First-principles data

HSE06 predicts that VNbO4 (space group Cmm2, no. 35) (120° spin spiral) has a net magnetic moment of 0.00 μB per atom.

HSE12s predicts that Li10SnP2S12 (space group P42mc, no. 105) has a calculated band gap of 3.17 eV.

TM predicts that WS3 (space group Pm-3m) (+1% uniaxial strain along [111]) (remark: doubtful: the k-mesh, or the interpolation on it, may be too coarse) has an energy relative to the unstrained cell of 0.548 meV/atom and a uniaxial stress, positive in tension of 0.718 GPa.

PBEsol predicts that PtPd3Ge4 (space group Pm, no. 6) has a volume of 15.9 Å³ per atom.

r²SCAN predicts that TiTe3Se (space group Ama2, no. 40) has a bulk modulus of 32 GPa.

HSE06+D3(BJ) gives C4H9NO2Se (space group P-1, no. 2) (external pressure of 6 GPa) a calculated smallest direct gap of 4.777 eV.

r2SCAN+D3(BJ) predicts that C10H8As3O6Nb (space group C2) has a mean electron effective mass of 1.02 electron masses.

BLYP predicts that RbBaP (space group F-43m) has a formation energy of -0.86 eV per atom.

HSE03 predicts that Hf3IrPdIn3 (space group P-6, no. 174) has a density of states within about 0.2 eV of the Fermi level of 0.345 states/eV per atom.

MACE-MPA-0 (machine-learned potential) predicts that La3Zn2N3P2 (space group I4/mmm, no. 139) has a lowest optical phonon at the zone centre (negative if imaginary) of 57.57 cm⁻¹.

HSE06 predicts that Y3ScO6 (space group R3, no. 146) (uniaxial ε_[0001] = +1.6%, ε_⊥ = 0) (remark: doubtful) has a mean electron effective mass of 0.60 electron masses.

SG4 gives CuAgNiSn2 (space group P3m1) a density of states within about 0.2 eV of the Fermi level of 0.323 states/eV per atom.

PBEsol predicts that RhBiSe (space group P213, no. 198) (external pressure of 6 GPa) has an onset of strong absorption (10 per μm) of 0.957 eV, a reflectance at 589 nm of 54.72 %, a refractive index at 589 nm of 4.106, an extinction coefficient at 589 nm of 3.194, a refractive index at 193 nm of 1.499 and an extinction coefficient at 193 nm of 1.774.

r²SCAN predicts that CsYS2 (space group R-3m) has a volume of 29.2 Å³ per atom.

RPA@PBEsol gives D03 Mn3Si (remark: doubtful: it includes the strain energy of another functional's geometry) a formation energy of -0.33 eV per atom. Experimentally, it has a formation enthalpy of -114 kJ/mol (298 K).

LDA predicts that HfPt2Se4Te2 (space group Cm) has a density of states within about 0.2 eV of the Fermi level of 0.195 states/eV per atom.

HSEsol gives FeRuPt4Ni4 (space group P4mm, no. 99) (+0.75% equibiaxial strain in (110)) a net magnetic moment of 0.85 μB per atom.

r²SCAN gives CrNb4 (space group C2/m) a calculated band gap of 0.00 eV.

PBEsol gives CaRhO (space group P42/mmc, no. 131) a volume of 15.3 Å³ per atom.

HSE06 predicts that Ag2ZnSnS4 (space group Fmm2, no. 42) has a calculated band gap of 1.30 eV.

PBEsol predicts that SnSi4C (space group Imm2, no. 44) (-1.2% equibiaxial strain in (001)) has a density of states within about 0.2 eV of the Fermi level of 0.243 states/eV per atom, an energy relative to the unstrained cell of 2.653 meV/atom and a mean in-plane stress, positive in tension of -1.944 GPa.

OFR2 predicts that Y4BiSbS4 (space group P4/mmm, no. 123) has a density of states within about 0.2 eV of the Fermi level of 0.572 states/eV per atom.

CHGNet 0.3.0 (machine-learned potential) predicts that NiIn2AlO6 (space group R3, no. 146) has a volume of 11.1 Å³ per atom.

PBEsol gives TaRuCu4 (space group F-43m, no. 216) a Poisson's ratio (Hill average) of 0.329, a longitudinal speed of sound in a polycrystal of 5.350 km/s, a transverse speed of sound in a polycrystal of 2.702 km/s and an elastic Debye temperature of 389.7 K.

r2SCAN+rVV10 gives Ti2Co7 (space group Fmmm, no. 69) (remark: doubtful: it includes the strain energy of another functional's geometry) a formation energy of -0.17 eV per atom.

PET-OMat-S (machine-learned potential) predicts that KTlIn2Cl4 (space group P2/m) has a formation energy of -1.30 eV per atom.

HSE06 predicts that Cu7Pb (space group Fm-3m) has a bulk modulus of 106 GPa.

SevenNet-l3i5 (machine-learned potential) gives Pd3CoPtNi5 (space group Pm, no. 6) a volume of 12.9 Å³ per atom.

optB88-vdW gives BaCaTaNbO6 (space group F-43m, no. 216) (+2% uniaxial deformation along [001]) a density of states within about 0.2 eV of the Fermi level of 0.287 states/eV per atom, an energy relative to the unstrained cell of 4.762 meV/atom and a uniaxial stress, positive in tension of 5.670 GPa.

HSE06 predicts that Sc2FeAl4Si2 (space group I4/mmm, no. 139) has an elastic constant C33 of 212.1 GPa, an elastic constant C44 of 58.68 GPa, a Poisson's ratio (Hill average) of 0.252, a longitudinal speed of sound in a polycrystal of 7.441 km/s, a transverse speed of sound in a polycrystal of 4.287 km/s and an elastic Debye temperature of 557.4 K.

LDA gives Cd2Si2Sb3P (space group C2, no. 5) a mean electron effective mass of 0.05 electron masses.

PBEsol gives CoPdSi4 (space group R-3m, no. 166) a volume of 14.1 Å³ per atom.